{"formula": "Pbam PbZrO3(100)/F-43m InSb(110) interface", "xc": "r²SCAN+rVV10", "work of separation [J/m²]": 0.361, "shortest distance across [Å]": 2.21, "interface dipole [eV]": -0.228}
{"formula": "Zr4Zn2In5", "sg": "P2/m", "xc": "r²SCAN", "shear modulus [GPa]": 59, "Young's modulus [GPa]": 147}
{"formula": "a-Al0.9La0.1O1.5 on top of 4H-SiC", "xc": "r²SCAN with hybrid band edges", "remark": "a learned potential made the glass; this method failed a lab check: barrier for electrons", "electron barrier [eV]": 1.27}
{"formula": "Fm-3m ScS(100) on P212121 BaGeO3(001)", "xc": "r²SCAN+rVV10", "remark": "this method failed a lab check: work of separation", "work of separation [J/m²]": 0.670}
{"formula": "P6_3/mmc Re(10-10)/Pnma GdAlO3(110) interface", "xc": "r²SCAN+rVV10", "remark": "this method failed a lab check: work of separation", "work of separation [J/m²]": 2.04}
{"formula": "Fm-3m HfN(100)/Fm-3m Au(100) interface, lattice match 3", "xc": "r²SCAN+rVV10", "work of separation [J/m²]": 3.08, "shortest distance across [Å]": 2.74, "contact potential [eV]": -2.57}
{"formula": "Mg(OH)2/SbI3 heterobilayer", "xc": "r²SCAN+rVV10 with HSE06 band edges", "remark": "this method failed a lab check: barrier for holes", "hole barrier from the lower sheet into the upper [eV]": -0.746}
{"formula": "Fm-3m Pt(100) on Pcca BiGaO3(100), fit 3", "xc": "r²SCAN+rVV10", "remark": "this method failed a lab check: work of separation", "work of separation [J/m²]": 1.65}